| compound | space group | system | theory | remark | result |
|---|---|---|---|---|---|
| WN | Fm-3m | - | r2SCAN meta-GGA | - | mean density of states in a window of roughly ±0.2 eV centred on E_F 0.652 states/eV per atom; mean carrier speed at the Fermi energy 8.201 10⁵ m/s; energy per atom referenced to the WC-type structure 468.7 meV atom⁻¹ |
| SrCu | R-3m | -3% uniaxial strain along [0001] | r2SCAN meta-GGA | - | mean density of states in a window of roughly ±0.2 eV centred on E_F 0.538 states/eV per atom; mean carrier speed at the Fermi energy 5.098 10⁵ m/s; total energy per atom referenced to zero strain 3.163 meV atom⁻¹; uniaxial stress (+ tensile, − compressive) -1.052 GPa |
| CoPt3Al4 | R3 | external pressure of 4.5 GPa | HSE06 hybrid DFT | - | mean density of states in a window of roughly ±0.2 eV centred on E_F 0.427 states/eV per atom |
| BaCdSn | P6_3/mmc | - | mBEEF | - | mean density of states in a window of roughly ±0.2 eV centred on E_F 0.189 states/eV per atom |
| TiAu2Zn | P4/mmm | at the lattice parameters of ScAu2Zn | r2SCAN meta-GGA | - | mean density of states in a window of roughly ±0.2 eV centred on E_F 0.572 states/eV per atom; mean carrier speed at the Fermi energy 5.211 10⁵ m/s; spin polarisation of the electronic states near the Fermi level 24.16 %; maximum site-projected spin moment 0.918 μB; unscreened plasma energy averaged over polarisation directions 5.335 eV; basal-plane Drude plasma energy ħω_p 5.358 eV |
| W5Ag | Cmmm | - | GGA-PBEsol | - | mean density of states in a window of roughly ±0.2 eV centred on E_F 0.897 states/eV per atom |
| Ir2CoAl3 | P4/mmm | - | MS0 | - | mean density of states in a window of roughly ±0.2 eV centred on E_F 0.191 states/eV per atom; spin polarisation of the electronic states near the Fermi level 35.17 %; maximum site-projected spin moment 0.768 μB |
| Zn4Al | C2/m | - | N12 | - | mean density of states in a window of roughly ±0.2 eV centred on E_F 0.282 states/eV per atom; unscreened plasma energy averaged over polarisation directions 10.53 eV; orientation-averaged ρλ product 6.660 10⁻¹⁶ Ω m² |
| Ta3Ru4Cu | Pmmm | - | GGA-PBEsol | - | mean density of states in a window of roughly ±0.2 eV centred on E_F 0.358 states/eV per atom |
| Ti2RhPtAl2 | P-6m2 | - | GGA-PBEsol | - | mean density of states in a window of roughly ±0.2 eV centred on E_F 0.564 states/eV per atom; Voigt–Reuss–Hill shear modulus 47.69 GPa; modulus of elasticity (Hill average) 131.0 GPa; elastic tensor component C11 302.1 GPa; elastic tensor component C12 145.2 GPa; elastic tensor component C13 103.7 GPa |
| RhCu7 | Fm-3m | - | GGA-PBEsol | - | mean density of states in a window of roughly ±0.2 eV centred on E_F 0.466 states/eV per atom; Voigt–Reuss–Hill shear modulus 58.18 GPa; modulus of elasticity (Hill average) 157.7 GPa; elastic tensor component C11 220.7 GPa; elastic tensor component C12 162.6 GPa; elastic tensor component C44 92.31 GPa |
| Cr3N | P6_322 | -3% biaxial strain parallel to (0001) | GGA-PBEsol | - | mean density of states in a window of roughly ±0.2 eV centred on E_F 0.899 states/eV per atom; total energy per atom referenced to zero strain 29.56 meV atom⁻¹; mean biaxial stress (tension positive) -16.71 GPa |
| VB2 | R-3m | [0001] axis strained by +1.6%, remaining dimensions unchanged | WC | - | mean density of states in a window of roughly ±0.2 eV centred on E_F 0.208 states/eV per atom |
| AgCu2Sn4 | R-3m | - | r2SCAN meta-GGA | doubtful | mean density of states in a window of roughly ±0.2 eV centred on E_F 0.397 states/eV per atom |
| In3S | R-3m | - | HSE06 hybrid DFT | - | mean density of states in a window of roughly ±0.2 eV centred on E_F 0.276 states/eV per atom; mean carrier speed at the Fermi energy 9.972 10⁵ m/s |
| Cu2HgPbSe4 | I-42m | - | BLYP | - | mean density of states in a window of roughly ±0.2 eV centred on E_F 0.294 states/eV per atom |
| BaPt2As | I-42d | uniaxial strain ε = -1% along [110] | r2SCAN meta-GGA | doubtful | mean density of states in a window of roughly ±0.2 eV centred on E_F 0.274 states/eV per atom |
| Pd5SiP | P4/mmm | at the lattice parameters of Ni5SiP | rMS-RPBEl | - | mean density of states in a window of roughly ±0.2 eV centred on E_F 0.301 states/eV per atom |
| NbTiGe | I4/mmm | - | SOGGA11 | - | mean density of states in a window of roughly ±0.2 eV centred on E_F 0.704 states/eV per atom |
| ReIr5 | Cmmm | +3% biaxial strain in the (001) plane, other dimensions held | WC | - | mean density of states in a window of roughly ±0.2 eV centred on E_F 0.840 states/eV per atom |
| Sn2SSeTe2 | P3m1 | -2% biaxial strain parallel to (0001) | rVV10 | - | mean density of states in a window of roughly ±0.2 eV centred on E_F 0.425 states/eV per atom; total energy per atom referenced to zero strain 3.610 meV atom⁻¹; mean biaxial stress (tension positive) -0.920 GPa |
| Nb3Co2Mg3 | P-62m | - | PBEsol+SOC | - | mean density of states in a window of roughly ±0.2 eV centred on E_F 0.761 states/eV per atom |
| AgLaYAl | F-43m | at the lattice parameters of MgLaYAl | LAK | - | mean density of states in a window of roughly ±0.2 eV centred on E_F 0.739 states/eV per atom; mean carrier speed at the Fermi energy 2.480 10⁵ m/s |
| LuO3 | Cmcm | +1% biaxial strain in the (001) plane | optB88-vdW | - | mean density of states in a window of roughly ±0.2 eV centred on E_F 1.082 states/eV per atom |
| HfTiAl6 | P-6m2 | - | r2SCAN+D3(BJ) | - | mean density of states in a window of roughly ±0.2 eV centred on E_F 0.526 states/eV per atom |
| 1T-PdSe2 | - | uniaxial strain ε = +1% along [0001] | GGA-PBEsol | - | mean density of states in a window of roughly ±0.2 eV centred on E_F 0.416 states/eV per atom; mean carrier speed at the Fermi energy 5.813 10⁵ m/s; total energy per atom referenced to zero strain 0.342 meV atom⁻¹; uniaxial stress (+ tensile, − compressive) 0.598 GPa |
| 3R-NbS2 | R3m | (0001)-plane biaxial strain: +1%, cell clamped out of plane | rVV10 | - | mean density of states in a window of roughly ±0.2 eV centred on E_F 1.038 states/eV per atom; mean carrier speed at the Fermi energy 1.975 10⁵ m/s; total energy per atom referenced to zero strain 2.973 meV atom⁻¹; mean biaxial stress (tension positive) 2.212 GPa |
| CaV2Ga4 | I4/mmm | - | GGA-PBEsol | - | mean density of states in a window of roughly ±0.2 eV centred on E_F 0.708 states/eV per atom; Voigt–Reuss–Hill shear modulus 76.53 GPa; modulus of elasticity (Hill average) 186.9 GPa; elastic tensor component C11 186.8 GPa; elastic tensor component C12 87.26 GPa; elastic tensor component C13 62.74 GPa |
| Pt5In | P-62m | - | HSE06 hybrid DFT | - | mean density of states in a window of roughly ±0.2 eV centred on E_F 0.780 states/eV per atom |
| NbPd2 | I4/mmm | - | optB86b-vdW | - | mean density of states in a window of roughly ±0.2 eV centred on E_F 0.741 states/eV per atom; mean carrier speed at the Fermi energy 3.200 10⁵ m/s |
| BaNa2Mg | Fm-3m | at the lattice parameters of BaCa2Mg | r2SCAN meta-GGA | - | mean density of states in a window of roughly ±0.2 eV centred on E_F 1.008 states/eV per atom; mean carrier speed at the Fermi energy 3.654 10⁵ m/s; unscreened plasma energy averaged over polarisation directions 3.518 eV; orientation-averaged ρλ product 20.27 10⁻¹⁶ Ω m² |
| RuRhCdSn | F-43m | at the lattice parameters of RuRhZnSn | DFT-LDA | - | mean density of states in a window of roughly ±0.2 eV centred on E_F 0.317 states/eV per atom; mean carrier speed at the Fermi energy 7.091 10⁵ m/s |